{"formula": "GaAs (F-43m) with Al on 3.12% of the Ga sites (6.9×10²⁰ cm⁻³)", "case": "periodic array of neutral dopants, at the undoped r2SCAN lattice, site symmetry -43m", "xc": "r²SCAN", "remark": "not checked against measurements", "mean nearest-neighbor distance of Al [Å]": 2.452, "displacement of Al from the lattice site [Å]": 0.00, "mean nearest-neighbor distance of the replaced atom in the undoped host [Å]": 2.454}